Task: estimate the HSE06 result for a silicon–oxygen divacancy in sinoite (disilicon dinitride oxide) (charge 0, spin 1, about C1 symmetry, nucleus: Si with 1 O at 1.62 Å and 3 N at 1.70 to 1.74 Å, 3.4 Å from the atom with the most spin) (remark: the ground state is unsure).
Answer: N↑ − N↓ in the atom's Voronoi cell 0.004 electrons, s-orbital spin population in the atom's PAW sphere -0.004 electrons, p-orbital spin population in the atom's PAW sphere -0.005 electrons and N$_{d}$↑ − N$_{d}$↓ in the atom's PAW sphere 0.007 electrons

Q: What does transition-state theory on HSE06-D3(BJ)//r2SCAN+rVV10 give for the reaction O-H* + Hf(NO3)4 → O-Hf(NO3)3* + HNO3 on amorphous TiO$_{2}$ with 4.1×10¹⁴ OH/cm² (1.46 nm² cell, gas at 10 Pa) (remark: r2SCAN+rVV10 missed its lab check on sticking probabilities; one patch of a glass that a learned potential made)?
A: The log10 of net reaction events per site per second at 150 °C, disregarding competing reactions is 2.7, the log10 of net reaction events per site per second at 250 °C, disregarding competing reactions is 4.0, the log10 of net reaction events per site per second at 350 °C, disregarding competing reactions is 3.9 and the log10 of net reaction events per site per second at 450 °C, disregarding competing reactions is 3.4.

Q: What does HSE06 on r2SCAN+rVV10 geometries give for two paired substitutional Sc on Al sites at the 180° domain boundary on the (11$\bar{2}$0) plane in wurtzite AlN (the armchair inversion boundary, charge 0, defect at (0.333, 0.667, 0) and (-0.333, 0.333, -0.5) of the non-polar parent's cell, one defect per 107 Å² of wall, wall moving held flat) (remark: not checked against measurements)?
A: The overall DW propagation barrier across the defect site (easier direction) is 2.134 eV, the overall energy barrier for the domain wall to pass the defect, harder direction is 2.151 eV and the barrier to domain-wall motion in the defect-free reference, same wall area is 2.017 eV.

Task: estimate the r2SCAN on r2SCAN+rVV10 geometries result for an O atom (in ClMoO2; bonded to Mo, and to Ga of the surface; one of 2 alike) of the adsorbed product of the step MoO2Cl2 → MoO2Cl* + Cl* on clean (110)-oriented GaAs surface (coverage 0.74 per nm²) (remark: the product may have lower forms).
Answer: initial-state Bader charge of O (no core hole) -0.93 e

Task: estimate the r²SCAN result for wurtzite AlN with Ca on 8.33% of the cation sites and Zr on 8.33% of the cation sites ((0001) film at 0% biaxial strain, one quasi-random Al40Ca4Zr4N48 cell) (remark: the same calculation in r2SCAN+rVV10 missed its lab check).
Answer: electronic dielectric constant in the basal plane 4.66 and high-frequency relative permittivity ε$_{∞}$ along c 4.88

Q: What does rev-vdW-DF2 give for the reaction MoHCp2* → MoCp2* + H* on Si-terminated Mo3Si(110)?
A: The molybdenum-hydrogen distance in the activated complex (bond being broken) is 2.26 Å, the absolute value of the transition-state imaginary frequency, frozen slab is 648 1/cm, the Bader charge on the adsorbate in the transition state (net) is -0.15 e and the zero-point vibrational energy correction to the forward reaction barrier is -0.11 eV.

Task: estimate the LAK with a full core hole on r2SCAN geometries result for the mean spectrum of 32 random O atoms in In-Ga-Zn oxide (amorphous, 4:2:3 metal atomic ratio) (defect-free, 1 eV broadening, energy scale calibrated to ZnO's measured peak) (remark: such values missed their lab check; a learned potential made the glass).
Answer: photon energy at which the O K-edge absorption cross section first reaches 0.25 Mb 531.71 eV, O K-edge XAS intensity-weighted average energy (IWAE, 528–548 eV) 538.49 eV and O K-edge NEXAFS peak energy (sole peak) 534.1 eV

Task: estimate the r2SCAN ΔSCF on r2SCAN+rVV10 geometries result for a Cl atom (bonded to Si of the surface) of reacted MoO2Cl2 (split into ClMoO2 (on Ge and Si) and Cl (on Si)) on buckled-dimer Si$_{0.5}$Ge$_{0.5}$(100)p(2×2) surface without adsorbates (coverage 0.82 per nm²) (remark: not checked against measurements; one random arrangement of the alloy; other products may be lower).
Answer: Cl 2p3/2 XPS chemical shift referenced to the Cl atom bonded to Mo in the free MoO$_{2}$Cl$_{2}$ molecule -2.96 eV, initial-state contribution to the chlorine 2p3/2 chemical shift from chlorine bonded to molybdenum in MoO$_{2}$Cl$_{2}$ vapour -1.12 eV and core-hole screening part of the Cl 2p3/2 CLS relative to Cl bonded to Mo in an isolated MoO$_{2}$Cl$_{2}$ molecule -1.84 eV

Task: estimate the PBE0-D3(BJ)/SMD//B3LYP-D4 result for the aqueous-phase hydrolysis of the Ge-O linkage by H$_{3}$O⁺ in the GeCl$_{3}$-OGeH$_{3}$ cluster representing GeO$_{2}$ (3 further explicit waters, etchant at 1 mol/L, associative path) (remark: this method missed its lab check; the change with temperature is unreliable).
Answer: lg(k/s⁻¹) per bond from Eyring theory at 80 °C and c(etchant) = 1 mol/L 1.0 and lg(k/s⁻¹) per bond from Eyring theory at 160 °C and c(etchant) = 1 mol/L 1.2

Q: What does ωB97M-V//ωB97X-D3(BJ) give for the unimolecular decomposition IrOF$_{4}$⁻ → O⁻ + IrF$_{4}$ in vacuum (remark: not checked against measurements; unsure, as CCSD(T) disagrees)?
A: The dissociation energy D_0 is 5.61 eV.

Q: What does ωB97M-V//r2SCAN+rVV10 give for BCl$_{3}$-adsorbed hydroxylated α-Al$_{2}$O$_{3}$ (0001) surface, 15.3 bridging OH groups/nm² (coverage 0.73 per nm², intact) (remark: not checked against measurements; a bond of the surface opens)?
A: The ΔE$_{ads}$ (negative means binding) is -1.53 eV.

Task: estimate the rev-vdW-DF2 result for MoOCl2 adsorbed on Si-terminated Mo5Si3(110).
Answer: ΔZPE of adsorption 0.05 eV, Bader charge on the adsorbate (net) -1.65 e, adsorbate-induced work function change, one adsorbate per 1.01 nm² -0.02 eV and highest unscaled harmonic adsorbate frequency ω$_{max}$ 638 1/cm

Q: What does r2SCAN-D4/SMD//B3LYP-D4 with no outer waters give for the aqueous conversion of [VCl(OH)(H2O)4]⁺ (octahedral, triplet) to [VCl(OH)(H2O)3]⁺ (trigonal bipyramidal, triplet) (balanced by liquid water) (remark: not checked against measurements)?
A: The standard-state Gibbs free energy change (25 °C) is 20.6 kJ mol⁻¹.

Q: What does RPBE-D3//r2SCAN+rVV10 give for NH$_{2}$(ads) on a-HfO$_{2}$, OH site density 6.7 /nm² (coverage 0.84 per nm², reacted: NH3 (with H from the surface, on Hf)) (remark: not checked against measurements; one small patch, and a learned potential made the glass; other products may be lower)?
A: The ΔE$_{ads}$, reactive, from the gas phase (exothermic < 0) is -1.18 eV.

Task: estimate the LAK result for ZrPdGe (Pnma) (r2SCAN structure, axes b < a < c) (remark: its Fermi surface is small, so slight doping could change this greatly).
Answer: ρλ along the a axis at constant λ 228 ×10⁻¹⁶ Ω m², ρ₀λ product along b (constant mean free path approximation) 133 ×10⁻¹⁶ Ω m², ρλ along the c axis at constant λ 238 ×10⁻¹⁶ Ω m² and ρ×λ figure of merit (constant mean free path, from the isotropic average of the conductivity tensor) 186 ×10⁻¹⁶ Ω m²

Task: estimate the HSE06 ΔSCF on r2SCAN+rVV10 geometries result for a surface In atom (bonded to 5 O; 3.6 Å below the adsorbate-free surface's top heavy atom) beside reacted (3-dimethylaminopropyl)dimethylindium (split into C6H15InN (on O) and CH3 (on In)) on bare amorphous InGaZnO4 (coverage 0.86 per nm²) (remark: its lab check passed, but had no case like this; one small patch, and a learned potential made the glass; other products may be lower).
Answer: indium 3d5/2 core-electron binding energy shift (ΔCEBE) from the same level in the substrate 0.00 eV